Computed values

Task: estimate the DFT (r2SCAN) result for the vacancy-germanium pair (V$_{O}$–Ge$_{Y}$) in cubic yttrium oxide (charge +1, on the Y site with 6 O at 2.25 to 2.33 Å, atom: O with 1 Ge at 1.92 Å and 3 Y at 2.34 to 2.41 Å, 1.9 Å from the defect).
Answer: ground-state q$_{Bader}$(O) -1.42 e and defect-induced change in the Bader charge on oxygen 0.05 e

Q: What does r²SCAN on r²SCAN+rVV10 geometries give for a surface O atom (bonded to H and Si, and to Ga of the adsorbate; donating an H bond to O; 0.1 Å below the adsorbate-free surface's top heavy atom) beside the adsorbed product of the step O-GaEt2* + NH3 → O-GaEt(NH2)* + C2H6 (earlier: GaEt3 binds at O-H and loses Et as C2H6) on OH-terminated α-cristobalite SiO$_{2}$(101) bearing 4.9 single Si–OH groups per square nanometer (surface coverage 0.61 nm⁻²) (remark: the product may have lower forms)?
A: The ground-state partial charge on O from Bader analysis is -1.47 e and the q$_{Bader}$(O) with the core hole (hole charge included) is -0.94 e.

Q: What does DFT (r2SCAN) give for the lanthanum-carbon pair (La$_{Al}$–C$_{Al}$) in corundum (alumina) (net charge -1 e)?
A: The Bader charge on a single O atom at 4.3 Å from the defect centre is -1.66 e.

Q: What does DFT (r2SCAN) give for the copper-aluminum pair (Cu$_{i}$–Al$_{Hf}$) in monoclinic hafnium oxide (P2$_{1}$/c, No. 14) (net charge +2 e)?
A: The Bader charge on a single O atom at 1.4 Å from the defect centre is -1.25 e, the Bader charge on a single O atom at 1.6 Å from the defect centre is -1.19 e, the Bader charge on a single O atom at 1.9 Å from the defect centre is -1.42 e, the Bader charge on a single O atom at 2.6 Å from the defect centre is -1.39 e, the net Bader charge on a single O atom 2.8 Å from the defect centre, 3rd highest in value among 3 inequivalent sites there is -1.44 e and the Bader charge of one O atom 2.8 Å from the defect center (2nd highest of 3 distinct values at that distance) is -1.30 e.

Task: estimate the r²SCAN on r²SCAN+rVV10 geometries result for a surface O atom (bonded to 2 Zr, and to Si of the adsorbate; 0.1 Å above the adsorbate-free surface's top heavy atom) beside intact adsorbed SiH2Cl2 on clean monoclinic ZrO$_{2}$(-111) surface (surface coverage 0.75 nm⁻²) (remark: at best metastable, as a reacted form is lower).
Answer: ground-state partial charge on O from Bader analysis -1.49 e and q$_{Bader}$(O) with the core hole (hole charge included) -0.89 e

Q: What does r²SCAN on r²SCAN+rVV10 geometries give for an O atom (in C5H7O2; bonded to C, and to La of the surface) of reacted acetylacetone (enol) (split into C5H7O2 (on La) and H (on O)) on hydroxylated hexagonal La2O3(0001), with 10.0 OH per nm² (coverage 0.83 per nm²) (remark: one of several forms of this termination; the surface is metastable, as it has a lower form; other products may be lower)?
A: The ground-state partial charge on O from Bader analysis is -1.24 e.

Task: estimate the r²SCAN on r²SCAN+rVV10 geometries result for a surface O atom (bonded to H and Ga, and to Hf of the adsorbate; donating an H bond to O; 1.4 Å below the adsorbate-free surface's top heavy atom) beside the adsorbed product of the step O-Hf(NMe2)3* + H2O → O-Hf(NMe2)2(OH)* + HNMe2 (earlier: Hf(NMe2)4 binds at O-H and loses NMe2 as HNMe2) on a-InGaZnO$_{4}$ with OH coverage of 6.9 nm⁻² (surface coverage 0.86 nm⁻²) (remark: one small patch, and a learned potential made the glass; the surface is metastable, as it has a lower form; the product may have lower forms).
Answer: ground-state partial charge on O from Bader analysis -1.37 e and q$_{Bader}$(O) with the core hole (hole charge included) -0.90 e

Q: What does r²SCAN on r²SCAN+rVV10 geometries give for a surface O atom (bonded to H and Zn, and to O of the adsorbate; donating an H bond to O; 0.5 Å above the adsorbate-free surface's top heavy atom) beside adsorbed atomic O on hydroxylated wurtzite ZnO(0001), with 5.6 bridging OH per nm² (coverage 0.92 per nm²) (remark: the slab has an unscreened polarization field; a bond of the surface opens)?
A: The ground-state partial charge on O from Bader analysis is -0.76 e.

Q: What does DFT (r2SCAN) give for N on O's site next to Sc on Hf's site in HfZrO4 (Pc) (polar orthorhombic phase, Hf and Zr in alternate (001) planes, charge 0, on the O site with 2 Hf at 2.04 to 2.13 Å and 1 Zr at 2.17 Å)?
A: The Bader charge on a single O atom at 1.4 Å from the defect centre is -0.93 e, the Bader charge on a single O atom at 2.2 Å from the defect centre is -1.35 e, the Bader charge on a single O atom at 2.4 Å from the defect centre is -1.31 e, the Bader charge on a single O atom at 2.6 Å from the defect centre is -1.33 e, the Bader charge on a single Zr atom at 2.7 Å from the defect centre is 2.64 e and the Bader charge on a single O atom at 2.9 Å from the defect centre is -1.34 e.